1. Fr2RbBiH2F4 in #139: N12 (remark: doubtful: the cell and its end members may not have kept one structure) energy of mixing from Fr2RbBiF6 and Fr2RbBiH6 in the Fm-3m structure 30.29 meV/atom